First-principles data

With HSE06 + Boltzmann transport with a constant mean free path, we obtain for Y$_{5}$Si$_{3}$H [P6$_{3}$/mcm, hexagonal] (relaxed using the r2SCAN functional) (remark: the same calculation in r2SCAN missed its lab check; a lower, magnetic state may exist; the mean Hall coefficient's sign depends on the scattering that is assumed; so anisotropic that a polycrystal's value can lie far from the mean) an ordinary Hall effect (OHE) coefficient in a weak a-axis magnetic field at 295 K (negative for electrons) of -10.3 ×10⁻¹⁰ m³/C, a low-field ordinary Hall coeff. (295 K, B ∥ c, n-type negative) of 34.8 ×10⁻¹⁰ m³/C and an orientationally averaged weak-field ordinary Hall coefficient at 295 K of 4.70 ×10⁻¹⁰ m³/C.

With PBE0-D3(BJ) on r²SCAN+rVV10 geometries, we obtain for the reaction Zr-O + H2O → Zr-OH + H-O of one molecule with one Zr-O bond in amorphous Zr2Al2O7 (at one 2.28 Å bond picked as typical, with the attacked Zr bonded to 8 O, and the leaving O to 2 Al and 2 Zr at angles of 99°, 102° and 135° to the bond) (remark: a learned potential made the glass; the attacked bond doesn't fully break) a calculated E$_{g}$(Γ) of the product cell of 5.90 eV.

With PBE0-D3(BJ)/SMD//B3LYP-D4, we obtain for the aqueous reaction Zr(OH)$_{3}$-NH$_{2}$ + F⁻ (Zr–N cleavage, cluster model of an oxidized Zr nitride surface) (1 M etchant, 3 more waters treated explicitly, bond from the metal to the incoming group forms first) (remark: this method missed its lab check; the metal has fewer neighbors than in many solids, so may react far more easily than its film; the metal may hold too few waters; ωB97M-V's barriers on metals are below measured ones) a free energy of activation ΔG$_{act}$ (25 °C, max. rise from reactants or any prior minimum) of 35.2 kJ/mol and a common logarithm of the transition-state theory (TST) rate per bond per second in 1 molar etchant at 25 °C of 6.6.

With DFT (r2SCAN), we obtain for Li2RhAl [F-43m] (remark: not checked against measurements) a Li s contribution to the projected density of states at the Fermi level of 7 %, a Li p contribution to the projected density of states at the Fermi level of 4 %, a Rh s contribution to the projected density of states at the Fermi level of 7 %, a Rh p contribution to the projected density of states at the Fermi level of 2 %, a PDOS_Rh-d(E$_{F}$)/ΣPDOS(E$_{F}$) of 34 % and an Al s contribution to the projected density of states at the Fermi level of 5 %.

With rev-vdW-DF2, we obtain for an ordered monolayer of the phosphonic acid C4H11O3P (R-PO(OH)2 → RPO3H* + H*, R = butyl, H* on a surface anion) on α-Al$_{2}$O$_{3}$ (surface orientation (0001), no adsorbates) (5.11 × 10¹⁴ molecules/cm², 1 per cell) (remark: this kind of calculation missed its lab check; such changes were mostly too negative; protons moved, so the layer isn't quite the equation's product; includes a rearrangement of the surface) a work function shift ΔΦ on coating (vacuum-level step, excluding band bending) of -0.18 eV.

With rev-vdW-DF2, we obtain for BO* → B* + O* on Rh(211) a B–O distance in the transition state, breaking bond of 2.06 Å, a magnitude of the TS imaginary frequency with the slab atoms held fixed of 204 cm^-1, a net adsorbate charge at the transition state from Bader analysis of -0.35 e and a ZPE correction to the forward barrier of -0.02 eV.

Calculations on the reaction O-H* + Hf(NO3)4 → O-Hf(NO3)3* + HNO3 on hydroxylated monoclinic ZrO2(-111), with 4.5 bridging OH per nm² (1.33 nm² cell, gas at 10 Pa) with transition-state theory on rev-vdW-DF2//r²SCAN+rVV10 (remark: this method missed its lab check on sticking probabilities; a higher saddle may lie on the way; a lower path may exist; includes a rearrangement of the surface; the adsorbed molecule has a nearly broken bond; the saddle may be that of another motion) yield an Arrhenius activation energy at 250 °C, relative to the adsorbed state of 1.59 eV and a log10(k/s⁻¹) from the adsorbed state at 250 °C of -2.1.

Calculations on Mo impurity at the hcp-Ru Σ13(31-40)[0001] STGB (area per solute atom of 0.83 nm²) with DFT (r2SCAN) (remark: not checked against measurements; the host has moments that may be an artifact) yield an energy change on moving the solute from a substitutional site in bulk Ru to its most stable site on either fracture surface of -0.33 eV.

Calculations on the ligand transfer F* + SiCl4 → Cl* + SiFCl3, which hands Cl to a top La atom (originally bonded to 9 F; already with 2 Cl in place of as many F) on (0001) surface of LaF$_{3}$ (A = 1.33 nm² per surface cell) with r²SCAN+rVV10 (remark: other bonds change too) yield a r(Cl-La) at the TS, bond formed of 3.20 Å, a r(Si-F) at the TS, bond formed of 1.66 Å, a Si-Cl separation at the saddle point (bond broken in the reaction) of 2.44 Å, a F-La interatomic distance at the saddle point, shorter of two bonds the reaction breaks of 2.49 Å, a F-La interatomic distance at the saddle point, longer of two bonds the reaction breaks of 3.33 Å and a ν$_{imag}$ of the transition state (lower bound) of 52 cm^-1.

With B3LYP-D4/C-PCM, we obtain for the second transition state in the aqueous cleavage of the B-N bond of B(OH)2-NHB(NH2)2 (a cluster model of boron nitride) by HF (3 further explicit waters, etchant at 1 mol/L, associative path; at this point: B-N breaks) a B(central)–N(leaving) bond length of 2.198 Å and an imaginary frequency magnitude of 220 cm^-1.

With RPBE//PBE0-D3(BJ), we obtain for the gas-phase reaction CH2CHCHCHCCH → CH2CCHCHCCH + H an enthalpy change for the reaction at 298 K of 360.1 kJ/mol.

With DFT (r2SCAN), we obtain for the Σ5 (310)[001] symmetric tilt grain boundary in bcc Mo (pulled along its normal at 0 K with the lateral lattice held, 26-site bicrystal 3.2 Å across at its narrowest with boundaries 13 Å apart, 450 eV cutoff, strain counted from the clean bicrystal's length) (remark: not fully relaxed) a radius of the largest cavity at a strain of 15%, from its centre to the nearest nucleus of 3.0 Å and a largest lateral slip between neighbouring atoms (at 15% strain) of 1.1 Å.